Zn2SnSiP4 in No. 82, Ge on the Si site, 1 of 5 replaced
functional: r2SCAN+rVV10
ΔE_sub: 0.5 eV

Mo2PtC in No. 164, B on the C site, 1 of 9 replaced
functional: DFT (r2SCAN)
ΔE_sub: -0.1 eV

ordered Hg0.25Zn0.75Te in No. 160, Bi on the Te site (site 4 of 4), 1 of 16 replaced
functional: hybrid DFT (HSE06)
remark: doubtful: it includes the strain energy of another functional's geometry
ΔE_sub: 2.2 eV

Zr3Ag in No. 223, Cu on the Ag site, 1 of 8 replaced
functional: PET-OMAD-S (machine-learned potential)
ΔE_sub: 0.2 eV

Mo6GaSi in No. 200, W on the Mo site, 1 of 24 replaced
functional: hybrid DFT (HSE06)
remark: doubtful: it includes the strain energy of another functional's geometry
ΔE_sub: 0.3 eV

γ-CuTi-type TiAg, Co on the Ag site, 1 of 16 replaced
functional: DFT (r2SCAN)
ΔE_sub: 0.9 eV

HgZn2Te3 in No. 9, In on the Zn site (site 2 of 2), 1 of 12 replaced
functional: TM
remark: doubtful: it includes the strain energy of another functional's geometry
ΔE_sub: 1.1 eV

La2Pd4As3Te in No. 21, Sn on the As site (5-fold site), 1 of 9 replaced
functional: hybrid DFT (HSE06)
ΔE_sub: 0.4 eV

HfPd6Ag in No. 123, Au on the Pd site (next to 4 Ag and 8 Pd), 1 of 24 replaced
functional: r2SCAN+SOC
ΔE_sub: -0.3 eV

Ba2YInSe5 in No. 4, As on the Se site (next to 1 Y), 1 of 20 replaced
functional: PET-OMat-S (machine-learned potential)
ΔE_sub: 2.4 eV

rhombohedral Sb2Te3, Pd on the Sb site, 1 of 14 replaced
functional: optB88-vdW
remark: doubtful: it includes the strain energy of another functional's geometry
ΔE_sub: 0.3 eV

TiCoSi in No. 189, In on the Ti site, 1 of 9 replaced
functional: rMS-RPBEl
remark: doubtful: it includes the strain energy of another functional's geometry
ΔE_sub: 3.0 eV

LaCuO3 in No. 167, Lu on the La site, 1 of 8 replaced
functional: MS1
remark: doubtful: it includes the strain energy of another functional's geometry
ΔE_sub: 0.8 eV

zinc-blende BeSe in No. 216, Cr on the Be site, 1 of 27 replaced
functional: DFT (PBEsol)
ΔE_sub: 2.5 eV

Y2IrSi2 in No. 12, Ag on the Ir site, 1 of 6 replaced
functional: DFT-LDA
remark: doubtful: it includes the strain energy of another functional's geometry
ΔE_sub: 1.8 eV

LaZnGa3 in No. 107, Li on the Ga site (5-fold site), 1 of 15 replaced
functional: DFT (r2SCAN)
ΔE_sub: 0.5 eV